the reaction Rh(CH3C(O)CHC(CH2)O)(cod)* → Rh(cod)* + CH3C(O)CHC(CH2)O* on Rh(100) (cod: 1,5-cyclooctadiene) was studied in RPBE//rev-vdW-DF2 (remark: this method puts whole depositions too far uphill; a bond is so stretched that an adsorbate may be little more than its pieces), where its reaction energy (each species adsorbed separately) equals -0.56 eV.

The reaction Si-O + HF → Si-F + H-O of one molecule with one Si-O bond in glassy Na2Si2O5 (lowest found in a search over such bonds) was studied in r²SCAN+rVV10 (remark: this method missed its lab check on reaction energies; a learned potential made the glass; the search is unsure in glasses with a metal; the attacked bond doesn't fully break), where its reaction energy (from the free gas and the empty glass, negative if favourable) equals -1.46 eV.

Within rev-vdW-DF2//r²SCAN+rVV10, the etch step (*C)2(*CH)CH + H2O2(g) → (*C)2CH(OH) + *CH(OH) (H2O2 breaking the C-C dimer bond) on hydrogen-terminated diamond(100) (2×1), a single H on every dimer atom (1.01 nm² cell) (remark: not checked against measurements) is found to have a reaction energy (from the separated reactants to the product) of 0.02 eV and a reaction energy (from the separated reactants to the product, at the best site found) of -0.34 eV.

the dissociation of adsorbed HCN into adsorbed CN and H on Ir(100) was studied in r²SCAN+rVV10//rev-vdW-DF2 (remark: not checked against measurements), where its reaction energy (each species adsorbed separately) equals -0.14 eV.

Within optB88-vdW//rev-vdW-DF2, the reaction Co(iPr-dad)* → Co* + iPr-dad* on Co/Si-terminated CoSi2(110) (iPr-dad: 1,4-diisopropyl-1,4-diazabutadiene) (remark: this method puts whole depositions too far uphill) is found to have a reaction energy (each species adsorbed separately) of -0.29 eV.

Cl elimination from adsorbed SiCl3F to adsorbed SiCl2F on Si-terminated ZrSi2(021) (lattice axes c < a < b) was studied in RPBE//rev-vdW-DF2 (remark: not checked against measurements), where its reaction energy (each species adsorbed separately) equals -1.06 eV.

Within optB88-vdW//rev-vdW-DF2, the dissociation of adsorbed SiF2I2 into adsorbed SiFI2 and F on the Si/Ti-terminated Ti5Si3(0001) surface (remark: not checked against measurements; the program warned about an electronic state; an adsorbate has partly split) is found to have a reaction energy (each species adsorbed separately) of -1.51 eV.

Within optB88-vdW//rev-vdW-DF2, the splitting of surface-bound SiHCl3 into surface-bound SiHCl2 and Cl on the Ni/Si-terminated (111) face of NiSi already carrying 7.8 adsorbed nickel atoms per square nanometer (1.16 nm² cell) (remark: not checked against measurements; an adsorbed state may be short-lived; it may split as it lands) is found to have a reaction energy (each species adsorbed separately) of -1.12 eV.

Within optB88-vdW//rev-vdW-DF2, the reaction H2* → 2 H* on Ru(0001) precovered with 2.9 CH2CHCH2 per nm² (1.02 nm² cell) (remark: not checked against measurements) is found to have a reaction energy (each species adsorbed separately) of -0.66 eV.

Within rev-vdW-DF2, the reaction Hf(MeCp)(NH3)* → Hf(MeCp)(NH2)* + H* on Hf/N-terminated HfN(100) (remark: this method puts whole depositions too far uphill) is found to have a reaction energy (each species adsorbed separately) of -1.89 eV.

Within rev-vdW-DF2, the reaction Al(dmap)(CH3)2* → Al(CH3)2* + dmap* on Al/Cu-terminated η2-CuAl(001) (axes b < c < a) (dmap: 1-dimethylamino-2-propoxide) (remark: this method puts whole depositions too far uphill) is found to have a reaction energy (each species adsorbed separately) of 0.32 eV.

Within RPBE//rev-vdW-DF2, the reaction HCOOH* → HCO* + OH* on Mo(110) precovered with 5.3 I per nm² (1.12 nm² cell) (remark: not checked against measurements; the layer rearranges into a higher form than its reference, and a lower one may exist) is found to have a reaction energy (each species adsorbed separately) of -1.10 eV.

Within r²SCAN+rVV10, the etch step (*Ge)GeI3 + I(g) → *Ge• + GeI4(g) (I• breaking the last Ge-Ge back bond) on Ge(111) with a full layer of H, one on each top Ge atom (1.25 nm² cell) (remark: not checked against measurements; its electronic state is in doubt; other bonds change too; without the halogen atom's spin-orbit coupling) is found to have a reaction energy (from the separated reactants to the separated products) of 0.01 eV and a reaction energy (from the separated reactants to the adsorbed products, before desorption) of -0.42 eV.

the elementary reaction ZrI4(ads) + AlI3(ads) → AlI4(ads) + ZrI3(ads) on the Al-terminated (110) surface of ZrAl3 (D0_23) was studied in optB88-vdW//rev-vdW-DF2 (remark: this method puts whole depositions too far uphill), where its reaction energy (each species adsorbed separately) equals 1.27 eV.

CCCC(CF3)O* → CCCC(CF2)O* + F* on Al/Cu-terminated θ-CuAl2(101) was studied in optB88-vdW//rev-vdW-DF2 (remark: not checked against measurements; the surface itself rearranges), where its reaction energy (each species adsorbed separately) equals -1.15 eV.

Al(N(CH3)2)2(MeC(NMe)2)* dissociation to Al(N(CH3)2)(MeC(NMe)2)* + N(CH3)2* on Al/Ru-terminated RuAl(110) (Me-amd: N,N'-dimethylacetamidinate) was studied in rev-vdW-DF2 (remark: this method puts whole depositions too far uphill), where its reaction energy (each species adsorbed separately) equals -0.29 eV.

the reaction Mo(N(CH3)2)2* → Mo(CH3NCH2)(N(CH3)2)* + H* on Si-terminated Mo5Si3(110) was studied in rev-vdW-DF2 (remark: this method puts whole depositions too far uphill), where its reaction energy (each species adsorbed separately) equals -0.50 eV.

The reaction Ge-Se + H2 → Ge-H + H-Se of one molecule with one Ge-Se bond in glassy GeSe (at one 2.53 Å bond picked for a low transition state, with the attacked Ge bonded to 2 Se and 1 Ge, and the leaving Se to 2 Ge at an angle of 99° to the bond) was studied in PBE0-D3(BJ) on r²SCAN+rVV10 geometries (remark: the same calculation in r2SCAN+rVV10 missed its lab check on reaction energies; a learned potential made the glass), where its reaction energy (from the free gas and the empty glass, negative if favourable) equals 0.71 eV.

Within rev-vdW-DF2, the reaction AlH2(Me-amd)* → AlH(Me-amd)* + H* on Al-terminated NiAl(100) (Me-amd: N,N'-dimethylacetamidinate) (remark: this method puts whole depositions too far uphill) is found to have a reaction energy (each species adsorbed separately) of 0.12 eV.

The etch step (*Ge)2(*SiH)Ge• + SF4(g) → (*Ge)2(*SiH)GeF + SF3(g) (the dangling bond taking F from SF4) on dimerized Si0.5Ge0.5(100)-(2×1) with all dimer atoms singly capped by hydrogen (1.22 nm² cell) was studied in r²SCAN+rVV10 (remark: not checked against measurements; a structure isn't fully relaxed; one random arrangement of the alloy), where its reaction energy (from the separated reactants to the separated products) equals -0.78 eV and its desorption energy of the gaseous product equals 0.39 eV.

Within rev-vdW-DF2//r²SCAN+rVV10, the reaction OMe* + H* → MeOH (ligand's removal by adsorbed hydrogen; following MeOH → OMe* + H*) on Pt(111) clean surface (1.07 nm² cell) (remark: not checked against measurements; its electronic state is in doubt) is found to have a reaction energy (to the separated products) of -0.05 eV, a reaction energy (to the adsorbed products, before desorption) of -0.58 eV and a desorption energy of the gaseous product of 0.53 eV.

The etch step *NH2 + *NH → *N + NH3(g) (NH3 forming from NH2 and a neighbouring NH; once the site has reacted with 3 HCl) on clean TiN(100) (1.16 nm² cell) was studied in r²SCAN+rVV10 (remark: not checked against measurements; its electronic state is in doubt; the initial surface may have a lower form; the reference surface relaxed to a lower form), where its reaction energy (to the adsorbed products, before desorption) equals -1.09 eV.

Within RPBE//rev-vdW-DF2, the surface step Si3H8* + F* → SiH3SiH2SiH2* + HF* on the Si/Ti-terminated (131) surface of C54 TiSi2, indexed with a < b < c (remark: not checked against measurements; a bond is so stretched that an adsorbate may be little more than its pieces) is found to have a reaction energy (each species adsorbed separately) of 0.71 eV.

Within r²SCAN+rVV10//rev-vdW-DF2, NiI2_ads → NiI_ads + I_ads on aluminum-terminated Ni2Al3(10-11) (remark: this method puts whole depositions too far uphill) is found to have a reaction energy (each species adsorbed separately) of 0.02 eV.

Within optB88-vdW//rev-vdW-DF2, the reaction Si2H6* + Cl* → SiH3SiH2* + HCl* on Ni-terminated δ-Ni2Si(100) (axes b < a < c) precovered with 5.7 Cl per nm² (1.05 nm² cell) (remark: not checked against measurements; the layer rearranges into a higher form than its reference, and a lower one may exist; it may split as it lands; an adsorbed state may be short-lived; an adsorbate has partly split) is found to have a reaction energy (each species adsorbed separately) of 0.11 eV.

Within r²SCAN+rVV10//rev-vdW-DF2, the MoBr4* + H* → MoBr3* + HBr* step on the (110) facet of tetragonal-phase MoSi2 with Mo/Si termination (remark: this method puts whole depositions too far uphill) is found to have a reaction energy (each species adsorbed separately) of 1.81 eV.

The reaction S-S + NH3 → S-NH2 + H-S of one molecule with one S-S bond in glassy GeS2 (at one 2.06 Å bond picked as typical, with the attacked S bonded to 2 S, and the leaving S to 1 S and 1 Ge at an angle of 96° to the bond) was studied in PBE0-D3(BJ) on r²SCAN+rVV10 geometries (remark: the same calculation in r2SCAN+rVV10 missed its lab check on reaction energies; a learned potential made the glass), where its reaction energy (from the free gas and the empty glass, negative if favourable) equals 0.19 eV.

Within rev-vdW-DF2 on r²SCAN+rVV10 geometries, the reaction Al-O + HCl → Al-Cl + H-O of one molecule with one Al-O bond in glassy Zr2Al2O7 (at one 1.85 Å bond picked for a low transition state, with the attacked Al bonded to 5 O, and the leaving O to 1 Al and 3 Zr at angles of 91°, 101° and 110° to the bond) (remark: the same calculation in r2SCAN+rVV10 missed its lab check on reaction energies; a learned potential made the glass; other bonds change too; the search is unsure in glasses with a metal; the molecule falls apart with no barrier; the attacked bond doesn't fully break) is found to have a reaction energy (from the free gas and the empty glass, negative if favourable) of 0.58 eV.